DFT results

monoclinic Mg₂B₂O₆H₂ (space group P2₁/c) by HSE -> calculated VBM–CBM gap 7.49 eV
SrPt2Sn2 (space group C2/m) by r²SCAN -> nearest-neighbour Pt–Sn distance 2.67 Å, nearest-neighbour Sr–Pt distance 3.27 Å